{"formula": "NiCo5Ge3", "sg": "P63/mcm", "xc": "MS-B86bl", "remark": "doubtful: the run may have ended in a false, metastable or unconverged electronic or spin state", "net magnetic moment [μB/atom]": 0.25}
{"formula": "Ag2CuAl4", "sg": "R-3m", "case": "on the lattice of Ni2CuAl4", "xc": "DFT-PBEsol", "density of states within about 0.2 eV of the Fermi level [states/eV per atom]": 0.156}
{"formula": "C4H6Cl10Ge4", "sg": "P-1", "xc": "mBJ", "hole mass (harmonic mean over directions) [m_e]": 2.946}
{"formula": "RuPt2Ni2Ga5", "sg": "P4mm", "case": "in the unit cell of RuPt2Ni2Al5", "xc": "DFT-PBEsol", "theoretical band gap [eV]": 0.00}
{"formula": "GdWO4", "sg": "Cmmm", "xc": "DFT-HSE06", "remark": "doubtful", "theoretical band gap [eV]": 1.55}
{"formula": "Cu7PtAu", "sg": "Imm2", "case": "+2.4% (100) biaxial strain", "xc": "DFT-PBEsol", "density of states within about 0.2 eV of the Fermi level [states/eV per atom]": 0.346, "energy relative to the unstrained cell [meV/atom]": 10.80, "mean in-plane stress, positive in tension [GPa]": 5.901}
{"formula": "Mn2AgSnTe4", "sg": "I-42m", "xc": "DFT-HSE06", "theoretical band gap [eV]": 0.00}
{"formula": "Sc2H2FBr3", "sg": "P3m1", "case": "+6.75% shear strain between [11-20] and [0001]", "xc": "rev-vdW-DF2", "theoretical smallest direct gap [eV]": 2.920}
{"formula": "ordered TiSi0.75Ge0.25", "sg": "P2/m", "case": "+3% uniaxial deformation along [100]", "xc": "DFT-r2SCAN", "density of states within about 0.2 eV of the Fermi level [states/eV per atom]": 0.542, "energy relative to the unstrained cell [meV/atom]": 4.726, "uniaxial stress, positive in tension [GPa]": 3.068}
{"formula": "HfNiSi3", "sg": "P2/m", "case": "+1.6% (100) biaxial strain", "xc": "SevenNet-l3i5 (machine-learned potential)", "volume [Å³/atom]": 15.0}
{"formula": "ordered Ba2AuSb0.5P0.5", "sg": "P2/m", "xc": "DFT-HSE06", "theoretical band gap [eV]": 0.44}
{"formula": "Ba2UCoO6", "sg": "Fm-3m", "xc": "DFT-HSE06", "net magnetic moment [μB/atom]": 0.30}